Simulation summary

W5S7Se3 in #8
functional: r²SCAN+D3(BJ)
remark: doubtful
me*: 0.56 m₀

WSSe in #58, ultrathin sheet, 2-layer stack
functional: r²SCAN+D3(BJ)
remark: doubtful
me*: 0.75 m₀

Mg3BePo4 in #215
functional: PBEsol
me*: 0.08 m₀

CdPSe2S in #12
functional: GLLB-SC
me*: 0.25 m₀

KNa2YBr5Cl in #1
functional: HSE06
remark: doubtful
me*: 0.38 m₀

InAlS2 in P-1
functional: PBEsol
me*: 0.18 m₀

Al5InGa2Te4Se4 in #6
functional: rev-vdW-DF2
me*: 0.12 m₀

Ba2LuScAu2Te6 in #12
functional: r2SCAN
me*: 0.91 m₀

BaSrGeAs2 in P21
functional: mBEEF
me*: 0.55 m₀

PbZnSeTe in #156, ultrathin sheet, 1L
functional: rVV10
me*: 0.16 m₀

Zn3BiI3 in #6
functional: r2SCAN
me*: 0.11 m₀

NaBeP in #187
functional: SCAN
me*: 0.40 m₀

CaSn2S5 in Pmmn, sheet, 1 layer
functional: r²SCAN+rVV10
me*: 0.32 m₀

WMo2S6 in Cm
functional: rVV10
remark: doubtful
me*: 0.65 m₀

Cs2CaH4 in #139
functional: AK13
me*: 1.30 m₀

Na3LiC2O6 in #187
functional: PBEsol
me*: 0.67 m₀

CdSnSCl2 in #63, ultrathin sheet, 2-layer stack
functional: HSE12s
me*: 0.48 m₀

BeCN2 in #119
functional: MGGAC
me*: 0.74 m₀

ε-indium monoselenide in #187, ultrathin sheet, 1L
functional: PBEsol+D3(BJ)
me*: 0.17 m₀

GaAlS3 in #36
functional: HSE06+D3
remark: doubtful
me*: 0.44 m₀

Sn2PtSe6 in #148, ultrathin sheet, 2-layer stack
functional: HSE06
me*: 0.67 m₀

LiAg3Cu2P2S8 in C2
functional: PBEsol
me*: 0.23 m₀

C2N2H5Cl in Cmc21, sheet, 2 layers
functional: HSE06+D3
me*: 2.96 m₀

BiRhBr6 in C2, sheet, 3 layers
functional: r²SCAN+D3(BJ)
me*: 3.89 m₀

HfSnPtSe6 in R3, sheet, 2 layers
functional: SOGGA
me*: 1.08 m₀

Pb4SnTe5 in #71
functional: PBEsol
remark: doubtful
me*: 0.12 m₀

Li2TeCl6 in #162, ultrathin sheet, 3-layer stack
functional: HSE06+D3
me*: 0.96 m₀

Mg2SnGe2O8 in #12
functional: HSE06
me*: 0.33 m₀

Rb2MgFeH6 in #164
functional: HSE06
remark: doubtful
me*: 1.10 m₀

RbMgIrCl6 in #149
functional: r2SCAN
remark: doubtful
me*: 5.61 m₀

LaBi2Sc3O9 in Cm
functional: mBJ
remark: doubtful
me*: 1.47 m₀

InSbS in #12
functional: rVV10
me*: 0.15 m₀